Simulation summary

PET-OMat-S (machine-learned potential) run on Co₃Cu in #123 finished: E_f = 0.1 eV/atom
r2SCAN+D3(BJ)-ATM run on Bi₄Sb₂S₂Te₇, ultrathin sheet (remark: doubtful) finished: ionisation energy = 5.6 eV